Simulation summary

## lanthanum magnesium silicide LaMg2Si2 (P4/mmm)
r²SCAN results
D_calc: 3.74 g/cm^3
energy relative to competing phases: -27 meV per atom
cohesive energy: 3.87 eV/atom
density of states at the Fermi level: 0.30 per eV per atom

## scheelite-type PbWO4 (I41/a)
r2SCAN+rVV10 results
electron effective mass: 1.13 m_e

## intermetallic La2AgAu (Fm-3m)
PBE results
magnetic moment: 0.00 μB/atom

## Li4SiS4 (Pnma)
r2SCAN+rVV10 results
D_calc: 1.90 g/cm^3
energy relative to competing phases: -32 meV per atom
cohesive energy: 3.96 eV/atom
lab value: density = 1.864 g/cm³ (orthorhombic, calculated from X-ray cell)

## lithium calcium platinum antimonide LiCaPtSb (F-43m), (111)-oriented surface
r²SCAN results
surface formation energy: 0.62 J/m^2

## WSe2 (dopant: Nb, doping density: 10^19/cm³, growth: 1100 °C at anion share 0.75)
Our DFT code (r2SCAN) results
base-10 logarithm of the hole concentration per cm³: 18.62
solid solubility as log10(atoms/cm³): 21.08
supersaturation of the dopant: -1.11 eV

## lanthanum rhodium boride LaRh2B2 (Fddd)
r²SCAN results
magnetic moment: 0.00 μB/atom

## Cd2As3Cl (C2/c)
r2SCAN+rVV10 results
average volume per atom: 25.1 Å^3/atom

## rubidium copper hydride RbCuH2 (P4/mmm)
r²SCAN results
average volume per atom: 19.1 Å^3/atom

## Al Σ5(310) STGB with Y segregation
VASP (PBEsol) results
grain boundary energy (GBE): -0.276 J/m^2
work of separation: 2.23 J/m^2
solute segregation energy: -1.34 eV per solute
segregation energy ΔE_seg for the least favourably bound solute atom: -1.34 eV

## intermetallic LiRhBi (Pnma)
r2SCAN+rVV10 results
ΔE_f: -0.31 eV/atom

## FeTiTe (F-43m)
HSE06 results
calculated smallest valence-to-conduction band separation at the same k-point: 2.64 eV

## (211) intermetallic SrPd surface (Pm-3m)
r2SCAN+rVV10 results
surface formation energy: 0.82 J/m^2

## NiInAsO6 (P-31c)
r2SCAN+rVV10 results
D_calc: 6.26 g/cm^3
energy relative to competing phases: -34 meV per atom
cohesive energy: 4.53 eV/atom

## potassium beryllium arsenide KBeAs (P4/nmm)
r2SCAN+rVV10 results
average volume per atom: 20.8 Å^3/atom

## La3AsS3 (C2)
r2SCAN+rVV10 results
magnetic moment: 0.00 μB/atom